Q: What does r²SCAN+rVV10 give for CsAg3TiSe4 in P-43m?
A: The d_NN(Ti–Se) is 2.39 Å, the d_NN(Ag–Se) is 2.71 Å and the d_NN(Cs–Se) is 3.25 Å.

Task: estimate the r²SCAN+rVV10 result for GdAtCl2 in C2/m, monoclinic.
Answer: d_NN(Gd–Cl) 2.67 Å and d_NN(Gd–At) 3.14 Å

Q: What does DFT-r2SCAN give for BaCu2Ge in Pmmn?
A: The minimum Cu–Cu interatomic distance is 2.45 Å, the d_NN(Cu–Ge) is 2.54 Å and the d_NN(Ba–Cu) is 3.13 Å.

Q: What does DFT-r2SCAN give for Ce3NS3 in Pnma?
A: The d_NN(Ce–N) is 2.28 Å and the d_NN(Ce–S) is 2.86 Å.

Task: estimate the DFT-r2SCAN result for ordered La3Sn0.5Ge0.5 in P4/mmm, tetragonal.
Answer: d_NN(La–Ge) 3.45 Å, minimum La–La interatomic distance 3.45 Å and d_NN(La–Sn) 3.51 Å

Q: What does r²SCAN+rVV10 give for La4ON2 in R-3m, rhombohedral?
A: The d_NN(La–N) is 2.56 Å and the d_NN(La–O) is 2.63 Å.

Task: estimate the r²SCAN+rVV10 result for Cd3AsI2Cl in Pm.
Answer: d_NN(Cd–As) 2.54 Å, d_NN(Cd–Cl) 2.60 Å and d_NN(Cd–I) 2.79 Å

Q: What does DFT-r2SCAN give for Ti3P2 in Pnma, orthorhombic?
A: The d_NN(Ti–P) is 2.45 Å.

Task: estimate the DFT-r2SCAN result for Au4MgK2S4 in Ibam, orthorhombic.
Answer: d_NN(Au–S) 2.31 Å, d_NN(Mg–S) 2.52 Å and d_NN(K–S) 3.29 Å

Q: What does DFT-r2SCAN give for Ru2NiTi3 in P4/mmm, tetragonal?
A: The d_NN(Ti–Ni) is 2.61 Å and the d_NN(Ti–Ru) is 2.64 Å.

Task: estimate the DFT-r2SCAN result for Sr2Au3In in Fmmm.
Answer: d_NN(Au–In) 2.73 Å and d_NN(Sr–Au) 3.37 Å

Task: estimate the DFT-r2SCAN result for Zr4Ga3Al in Pmm2.
Answer: d_NN(Ga–Al) 2.52 Å, minimum Ga–Ga interatomic distance 2.53 Å and d_NN(Zr–Ga) 2.82 Å

Task: estimate the r²SCAN+rVV10 result for NpCsGeI6 in C2, monoclinic.
Answer: d_NN(Ge–I) 3.00 Å, d_NN(Np–I) 3.11 Å and d_NN(Cs–I) 3.74 Å

Task: estimate the r²SCAN+U result for FeCaBaF7 in P2_1/c, monoclinic.
Answer: d_NN(Fe–F) 1.89 Å, d_NN(Ca–F) 2.20 Å and d_NN(Ba–F) 2.60 Å

Q: What does DFT-r2SCAN give for Sc4CBi2 in I4/mmm, tetragonal?
A: The d_NN(Sc–C) is 2.25 Å and the d_NN(Sc–Bi) is 3.07 Å.

Task: estimate the r²SCAN+rVV10 result for Np2CeK3Se6 in C2/m, monoclinic.
Answer: d_NN(Np–Se) 2.96 Å, d_NN(Ce–Se) 2.98 Å and d_NN(K–Se) 3.29 Å

Task: estimate the DFT-r2SCAN result for SrCa3Au4 in P4/mmm.
Answer: d_NN(Ca–Au) 3.11 Å and d_NN(Sr–Au) 3.23 Å

Task: estimate the DFT-r2SCAN result for InNi12Sb3 in P4/mmm, tetragonal.
Answer: d_NN(Ni–Sb) 2.56 Å, minimum Ni–Ni interatomic distance 2.58 Å and d_NN(Ni–In) 2.61 Å

Task: estimate the DFT-r2SCAN result for Al3KRb2F12 in R-3m, rhombohedral.
Answer: d_NN(Al–F) 1.75 Å, d_NN(K–F) 2.60 Å and d_NN(Rb–F) 2.77 Å

Q: What does DFT-r2SCAN give for AlGaCa2O5 in Ima2, orthorhombic?
A: The d_NN(Ga–O) is 1.82 Å, the d_NN(Al–O) is 1.88 Å and the d_NN(Ca–O) is 2.30 Å.

Q: What does r²SCAN+rVV10 give for PuKS2 in R-3m, rhombohedral?
A: The d_NN(Pu–S) is 2.82 Å and the d_NN(K–S) is 3.20 Å.

Task: estimate the DFT-r2SCAN result for Ga7Ba2Si in P-4m2, tetragonal.
Answer: minimum Ga–Ga interatomic distance 2.62 Å, d_NN(Ga–Si) 2.64 Å and d_NN(Ba–Ga) 3.48 Å

Task: estimate the r²SCAN+rVV10 result for TaRb2OCl5 in I4mm, tetragonal.
Answer: d_NN(Ta–O) 1.74 Å, d_NN(Ta–Cl) 2.40 Å and d_NN(Rb–Cl) 3.42 Å

Q: What does DFT-r2SCAN give for AuAgYCa in F-43m, cubic?
A: The d_NN(Ca–Ag) is 3.12 Å, the d_NN(Y–Ag) is 3.12 Å and the d_NN(Y–Au) is 3.12 Å.

Task: estimate the DFT-r2SCAN result for Sn5In4Mg in P4/mmm, tetragonal.
Answer: minimum Sn–Sn interatomic distance 3.06 Å, d_NN(Mg–In) 3.12 Å and minimum In–In interatomic distance 3.24 Å

Q: What does r²SCAN+rVV10 give for Na4CaGe2Se6 in C2?
A: The d_NN(Ge–Se) is 2.36 Å, the d_NN(Na–Se) is 2.94 Å and the d_NN(Ca–Se) is 2.96 Å.

Task: estimate the r²SCAN+rVV10 result for Tl2B2S5 in Cmcm, orthorhombic.
Answer: d_NN(B–S) 1.78 Å and d_NN(Tl–S) 3.04 Å

Q: What does r²SCAN+rVV10 give for Bi2AcLi2Na in P-3m1, trigonal?
A: The d_NN(Li–Bi) is 2.91 Å, the d_NN(Na–Li) is 3.04 Å and the d_NN(Ac–Bi) is 3.47 Å.

Task: estimate the DFT-r2SCAN result for CaY5In3 in P63/mcm.
Answer: d_NN(Y–In) 3.10 Å, minimum Ca–Ca interatomic distance 3.41 Å and minimum Y–Y interatomic distance 3.41 Å

Q: What does DFT-r2SCAN give for Ga3NbTi4 in I4/mmm, tetragonal?
A: The d_NN(Ti–Ga) is 2.70 Å and the d_NN(Ti–Nb) is 2.75 Å.

Task: estimate the DFT-r2SCAN result for AuAgLa in Pmma, orthorhombic.
Answer: minimum Ag–Ag interatomic distance 2.71 Å, d_NN(Ag–Au) 2.76 Å and d_NN(La–Au) 3.24 Å

Q: What does DFT-r2SCAN give for ordered Hf0.5Ti0.5As0.5P0.5 in P-6m2, hexagonal?
A: The d_NN(Ti–P) is 2.46 Å, the d_NN(Hf–P) is 2.55 Å, the d_NN(Ti–As) is 2.66 Å and the d_NN(Hf–As) is 2.73 Å.